First-principles data

Formula & System & Method & Remark & Result \\
\hline
clean MgO(100) surface & ordered monolayer of C6H6O (R-OH → RO* + H*, R = phenyl, H* on a surface anion), coverage 4.55 molecules nm⁻², 2 per surface cell & r2SCAN+rVV10 on rev-vdW-DF2 geometries & this kind of calculation missed its lab check; such changes were mostly too negative; protons moved, so the layer isn't quite the equation's product & change in work function after coating, taken as the vacuum-level step with band bending neglected 0.94 eV \\
hydroxylated wurtzite ZnO(0001), with 5.6 bridging OH per nm² & ordered monolayer of the silanetriol C10H7F17O3Si (O-H* + R-Si(OH)3 → O-Si(OH)2R* + H2O, R = 1H,1H,2H,2H-perfluorodecyl), coverage 3.7 molecules nm⁻², 2 per surface cell & optB88-vdW on rev-vdW-DF2 geometries & this kind of calculation missed its lab check; the polar slab has an unscreened field; such changes were mostly too negative; the silanes aren't cross-linked; protons moved, so the layer isn't quite the equation's product; includes a rearrangement of the surface & change in work function after coating, taken as the vacuum-level step with band bending neglected 4.16 eV \\
bare Rh(111) & ordered monolayer of C6H6O (R-OH → RO* + ½ H2, R = phenyl), 4.02 molecules per nm², 2 per cell & r2SCAN+rVV10 on rev-vdW-DF2 geometries & this kind of calculation missed its lab check; such changes were mostly too negative; a ring has leant over, and binds through its carbons & coating-induced work function change -0.78 eV \\
bare (110)-oriented tantalum surface & ordered monolayer of the phosphonic acid C12H24F3O3P (R-PO(OH)2 → RPO3H* + ½ H2, R = 12,12,12-trifluorododecyl), coverage 3.72 molecules nm⁻², 2 per surface cell & rev-vdW-DF2 & this kind of calculation missed its lab check; such changes were mostly too negative & coating-induced work function change -0.89 eV \\
bare (010) facet of the β polymorph of Ga2O3 & ordered monolayer of the phosphonic acid C8H19O3P (R-PO(OH)2 → RPO3H* + H*, R = octyl, H* on a surface anion), coverage 2.91 molecules nm⁻², 2 per surface cell & r2SCAN+rVV10 on rev-vdW-DF2 geometries & this kind of calculation missed its lab check; such changes were mostly too negative; protons moved, so the layer isn't quite the equation's product; includes a rearrangement of the surface & change in work function after coating, taken as the vacuum-level step with band bending neglected -1.04 eV \\
clean RuAl(110) surface & ordered monolayer of the carboxylic acid C13H23F3O2 (R-COOH → RCOO* + ½ H2, R = 12,12,12-trifluorododecyl), coverage 3.99 molecules nm⁻², 1 per surface cell & r2SCAN+rVV10 on rev-vdW-DF2 geometries & this kind of calculation missed its lab check; r2SCAN+rVV10's magnetism here may be an artefact; such changes were mostly too negative & coating-induced work function change 0.11 eV \\
bare (111)-oriented silver surface & ordered monolayer of the carboxylic acid C3H6O2 (R-COOH → RCOO* + ½ H2, R = ethyl), coverage 4.63 molecules nm⁻², 1 per surface cell & r2SCAN+rVV10 on rev-vdW-DF2 geometries & this kind of calculation missed its lab check; such changes were mostly too negative & coating-induced work function change -0.07 eV \\
bare (110)-oriented tungsten surface & ordered monolayer of the carboxylic acid C11H5F17O2 (R-COOH → RCOO* + ½ H2, R = 1H,1H,2H,2H-perfluorodecyl), coverage 2.36 molecules nm⁻², 1 per surface cell & optB88-vdW on rev-vdW-DF2 geometries & this kind of calculation missed its lab check; such changes were mostly too negative; noisy by about 0.05 eV; a carboxylate has bent over, and binds through its carbon too & coating-induced work function change -0.05 eV \\
bare (0001)-oriented ruthenium surface & ordered monolayer of the sulfonic acid C10H5F17O3S (R-SO3H → RSO3* + ½ H2, R = 1H,1H,2H,2H-perfluorodecyl), coverage 3.17 molecules nm⁻², 2 per surface cell & optB88-vdW on rev-vdW-DF2 geometries & this kind of calculation missed its lab check; such changes were mostly too negative; noisy by about 0.05 eV & coating-induced work function change -0.79 eV \\
bare CoSi2(111), ending in a Si-Co-Si trilayer & ordered monolayer of the amine C4H11N (R-NH2 → RNH2*, R = butyl), coverage 5.47 molecules nm⁻², 2 per surface cell & rev-vdW-DF2 & this kind of calculation missed its lab check; such changes were mostly too negative; not every molecule is bonded to the surface & coating-induced work function change -2.73 eV \\
bare (111)-oriented iridium surface & ordered monolayer of the sulfonic acid C12H26O3S (R-SO3H → RSO3* + ½ H2, R = dodecyl), coverage 4.49 molecules nm⁻², 2 per surface cell & r2SCAN+rVV10 on rev-vdW-DF2 geometries & this kind of calculation missed its lab check; such changes were mostly too negative & coating-induced work function change -1.96 eV \\
bare (001) facet of the β polymorph of Mo2N & ordered monolayer of the carboxylic acid C5H10O2 (R-COOH → RCOO* + ½ H2, R = butyl), coverage 5.54 molecules nm⁻², 1 per surface cell & BEEF-vdW on rev-vdW-DF2 geometries & this kind of calculation missed its lab check; r2SCAN+rVV10's magnetism here may be an artefact; such changes were mostly too negative & coating-induced work function change -0.82 eV \\
bare (111)-oriented platinum surface & ordered monolayer of the phosphonic acid C2H7O3P (R-PO(OH)2 → RPO3H* + ½ H2, R = ethyl), coverage 3.75 molecules nm⁻², 1 per surface cell & optB88-vdW on rev-vdW-DF2 geometries & this kind of calculation missed its lab check; such changes were mostly too negative; noisy by about 0.05 eV & coating-induced work function change -1.72 eV \\
bare Ti(0001) & ordered monolayer of the thiol C18H38S (R-SH → RS* + ½ H2, R = octadecyl), 5.39 molecules per nm², 2 per cell & optB88-vdW on rev-vdW-DF2 geometries & this kind of calculation missed its lab check; r2SCAN+rVV10's magnetism here may be an artefact; such changes were mostly too negative; noisy by about 0.05 eV; without spin, though the layer may be magnetic & coating-induced work function change -2.09 eV \\
bare WC(0001), ending in W & ordered monolayer of the amine C12H27N (R-NH2 → RNH2*, R = dodecyl), coverage 4.55 molecules nm⁻², 1 per surface cell & optB88-vdW on rev-vdW-DF2 geometries & this kind of calculation missed its lab check; such changes were mostly too negative; noisy by about 0.05 eV & coating-induced work function change -2.80 eV \\
bare (111)-oriented aluminum surface & ordered monolayer of the carboxylic acid C12H22O2 (R-COOH → RCOO* + ½ H2, R = undec-10-enyl), coverage 3.63 molecules nm⁻², 1 per surface cell & rev-vdW-DF2 & this kind of calculation missed its lab check; such changes were mostly too negative; a thicker slab binds a little more weakly & coating-induced work function change -1.29 eV \\